Simulation summary

Compound & Space group & Case & Method & Remark & Result \\
\hline
In-Zn-O in the amorphous phase (In:Zn at. ratio 1:2) & - & In atom (neighbours O at 2.13, 2.14, 2.14, 2.21, 2.21 and 2.51 Å; nearest metal Zn at 3.14 Å; 4.32 Å from the defect) at interstitial H (charge 0; as H on metal; nearest metals Zn at 1.7 Å, Zn at 1.8 Å, Zn at 2.9 Å, In at 3.1 Å and Zn at 3.2 Å) & HSE06 on r²SCAN geometries & a learned potential made the glass; this method's Ga and In couplings were 30 to 70% too small in two measured radicals; the isotropic part lacks core polarization; this form is never the stable one in HSE06 & isotropic ¹¹⁵In hyperfine coupling -39.9 MHz; principal ¹¹⁵In hyperfine value (smallest in size) -39.3 MHz; principal ¹¹⁵In hyperfine value (middle in size) -40.0 MHz; principal ¹¹⁵In hyperfine value (largest in size) -40.4 MHz \\
amorphous SiO₂ with a surface Si-CH₃ density of 4.1 nm⁻² & - & surface Si atom (bonded to 2 O and C, and to I of the adsorbate; 1.8 Å below the adsorbate-free surface's top heavy atom) beside reacted HfI4 (split into HfI3 (on O) and I (on Si)), surface coverage 0.69 nm⁻² & r²SCAN+rVV10 & one small patch, and a learned potential made the glass; other products may be lower & shortest bond length Si-O 1.62 Å; longest bond length Si-O 1.64 Å; bond length Si-C 1.83 Å; bond length Si-I (to the adsorbate) 2.47 Å \\
one Au atom on a perfect, vacancy-free 1T-ZrS₂ ML sheet (freestanding) & - & at the relaxed adatom position & r²SCAN+rVV10 & the spin state depends on the k-mesh & Hirshfeld moment of Au 0.00 μB; net spin moment 1 μB \\
tetragonal PbTiO3 & P4mm & interstitial Cu & HSE & a lower state may be missing; this method missed its lab check on levels & zero phonon line (hole capture at charge +1) 1.79 eV; relaxation energy (hole capture at charge +1) 1.42 eV; mean phonon energy (hole capture at charge +1) 45 meV; classical barrier to nonradiative capture (hole capture at charge +1) 0.02 eV \\
polar orthorhombic (Pca21) Hf0.75Zr0.25O2 with uncompensated vacancies on 3.12% of the O sites & - & stress-free, one quasi-random Hf24Zr8O62 cell, uniform polarization reversal with the polar and spacer layers swapping roles & r²SCAN+rVV10 & not checked against measurements; an electronic state is unsure & spontaneous polarization (half the charge switched along c) 54.4 μC/cm² \\
the gas-phase reaction Si(OCH3)3(CH2CH2CH3) + Si(O)(OSiH3)3 → Si(OCH3)3(CHCH2CH3) + Si(OH)(OSiH3)3 & - & second reactant: a molecular model of a non-bridging oxygen, which is an Si-O radical; surface modeled: silica & ωB97X-D3(BJ) & - & C-H distance (reacting bond in the first reactant) 1.10 Å; C-H Mayer bond order (reacting bond in the first reactant) 0.90; Hirshfeld charge on the C at the reaction site in the first reactant -0.19 e \\
the gas-phase reaction AlMe3(OMe2) → AlMe3 + Me2O & - & - & CCSD(T)//PBE0-D3(BJ) & - & bond dissociation enthalpy at 298 K 86.4 kJ/mol \\
bare Ru(0001) surface & - & reaction Hf(NMe2)4 → C8H23HfN4* + H* (by C-H scission; Hf(NMe2)4 = tetrakis(dimethylamido)hafnium) at a full inhibitor layer of hexamethyldisilazane (bound by SiMe3(NHSiMe3) → Si2C6H18N* + ½ H2; 1.9 per nm²), A = 1.57 nm², P = 10 Pa & transition-state theory on optB88-vdW//r²SCAN+rVV10 & not checked against measurements; assumes that the H is carried off; other bonds change too; with estimated vibrations & log10 of the net rate per site in s⁻¹, ignoring competing reactions (150 °C) -6.5; log10 of the net rate per site in s⁻¹, ignoring competing reactions (250 °C) -6.6; log10 of the net rate per site in s⁻¹, ignoring competing reactions (350 °C) -6.6 \\
GaAs (F-43m) with Ge replacing 3.12% of the Ga atoms (6.9×10²⁰ cm⁻³) & - & periodic neutral impurities, r2SCAN lattice of the undoped host, spin-orbit coupling neglected & r²SCAN & the same calculation in HSE06 missed its lab check & calculated change in the band gap on doping (between the host-like band edges) -0.170 eV \\
Si-Cl cleavage by HF₂⁻(aq) in SiCl(OH)₂-Cl & - & 3 extra explicit H2O, [etchant] = 1 M, associative pathway & ωB97M-V/C-PCM//B3LYP-D4 & this method missed its lab check & Gibbs energy barrier at 25 °C (largest rise from the reactants or any minimum reached first) 32.2 kJ/mol; log10 of the Eyring rate per bond in s⁻¹ (25 °C, 1 mol/L of etchant) 7.1 \\
*Al(CH₃)₂ClF → *Al(CH₃)₂F + *Cl on RuAl(100) (Al-terminated) & - & - & rev-vdW-DF2 & - & Al-Cl distance in the transition state (breaking bond) 3.30 Å; magnitude of the transition state's imaginary frequency (rigid slab) 29 cm-1; net Bader charge on the adsorbate in the transition state -1.19 e; zero-point correction to the forward barrier -0.01 eV \\
unsupported (211) nanosheet comprising 2 cationic layers of antipolar Pbca-HfO₂ & - & 10.0 x 5.2 x 5.0 Å reference cell for hkl, uncovered surfaces & r²SCAN+rVV10 & not checked against measurements; the k-mesh can miss a band edge & electron affinity (from the bulk band edge, mean of both faces) 2.61 eV \\